## single Ir adatom on Si(111) with one CH3 on each top Si atom, non-reacted adsorption configuration
PBEsol results
remark: the same calculation in r2SCAN+rVV10 missed its lab check; may include a change of the surface itself; an atom lies within the surface
energy required to remove the adatom from the surface to vacuum as a free atom: 6.80 eV

## individual tantalum adatom on the surface of monolayer 1T-SnS2, including reactions with the surface
r2SCAN+rVV10 results
remark: this method missed its lab check; it reacts with the surface, and a lower structure may well be missing; the program warned about an electronic state
energy required to remove the adatom from the surface to vacuum as a free atom: 7.05 eV

## single Nb atom adsorbed on the pristine β-Si3N4(0001) surface, non-reacted adsorption configuration
PBEsol results
remark: the same calculation in r2SCAN+rVV10 missed its lab check; rests on an intact structure that is metastable against reacting with the surface; the program warned about an electronic state; the surface is metastable, as it has a lower form
energy required to remove the adatom from the surface to vacuum as a free atom: 7.72 eV

## lone Al adatom on W(110) with 0.5 ML of O preadsorbed at threefold hollows in a (2×1) pattern, including reactions with the surface
RPBE results
remark: the same calculation in r2SCAN+rVV10 missed its lab check; it reacts with the surface, and a lower structure may well be missing
energy required to remove the adatom from the surface to vacuum as a free atom: 2.68 eV

## Nb/ZrN(100) (single adatom, bare surface), non-reacted adsorption configuration
RPBE results
remark: the same calculation in r2SCAN+rVV10 missed its lab check
energy required to remove the adatom from the surface to vacuum as a free atom: 3.42 eV

## a single Sn adatom on monolayer h-BN, unreacted with the surface
HSE06+D3(BJ)//r2SCAN+rVV10 results
remark: the same calculation in r2SCAN+rVV10 missed its lab check
energy required to remove the adatom from the surface to vacuum as a free atom: 0.59 eV

## single Co adatom on hydroxylated monoclinic HfO2(-111), with 2.3 terminal OH and 2.3 bridging OH per nm², non-reacted adsorption configuration
r2SCAN+rVV10 results
remark: this method missed its lab check
energy required to remove the adatom from the surface to vacuum as a free atom: 2.10 eV